We ran r2SCAN on the (110) facet of FeCoAl2 [Fm-3m] (8.0 Å thick film) (remark: doubtful) and found that its electron work function is 4.67 eV.

When Sr2UCu2S5 [C2/m] is calculated with HSE12, the maximum spin magnetic moment on a single atom is 1.877 μB.

We ran PET-OMat-S (machine-learned potential) on the (100) facet of Pt8Al [I4/mmm] (16.5 Å thick film) and found that its surface energy σ is 1.93 J m-2.

When the (100) facet of CaMnRhP2 [I-4m2] (3.9 Å thick film) is calculated with PBEsol, the average DOS within approximately ±0.2 eV of the Fermi level is 0.608 states/eV per atom, the spin polarization P close to the Fermi level is -27.55 % and the maximum spin magnetic moment on a single atom is 3.240 μB.